First-principles data

Calculations on PtBa [R-3m] with r²SCAN+rVV10 yield a bulk modulus B0 of 25 GPa.
Calculations on Os2Ta [I41/amd] with GGA-PBEsol yield a theoretical density of 20.57 g/cm3, an energy above the convex hull of competing phases of 14 meV per atom and a density of states at the Fermi energy of 0.72 per eV per atom.
With r2SCAN meta-GGA, we obtain for AuNb6Ta [Pm-3] an average vacancy-set energy of 2.94 eV.
With r2SCAN meta-GGA, we obtain for WNb8 [I4/mmm] an elongation of the Wulff polyhedron of 1.05, an equilibrium crystal shape (ECS) flatness of 1, a ⟨γ⟩_Wulff of 2.37 J m⁻², a formation energy of a 5 nm nanoparticle of 0.324 eV per atom and a sphericity of the Wulff shape of 0.95.
With r²SCAN+rVV10, we obtain for Cd5TeSe4 [R3m] a heat of formation of -0.67 eV per atom.
Calculations on Ti20Sc20BN30 [Cm] (spin polarisation off) with r2SCAN meta-GGA yield a V/N of 11.9 Å³/atom.
With r2SCAN meta-GGA, we obtain for CaHf3N4 [Pm-3m] a modulus of elasticity in shear of 179 GPa and an elastic modulus of 432 GPa.
With r2SCAN meta-GGA, we obtain for Ni5Ge3 [C2/c] a V/N of 12.1 Å³/atom.
Calculations on the (211) Zr3S surface [P42/n] with r2SCAN meta-GGA yield an electron work function of 3.58 eV.
With r2SCAN meta-GGA, we obtain for AlHg2AgS4 [I-42m] a modulus of elasticity in shear of 17 GPa and an elastic modulus of 47 GPa.
Calculations on alpha-Pt3Nb with r2SCAN meta-GGA yield a theoretical density of 17.93 g/cm3, an energy above the convex hull of competing phases of -78 meV per atom and a density of states at the Fermi energy of 0.56 per eV per atom.
With r2SCAN meta-GGA, we obtain for TaN [Fmmm] (no spin) a heat of formation of -1.00 eV per atom. Experiment gives TaN (phase not stated) a formation enthalpy of -243.3 kJ/mol (298 K).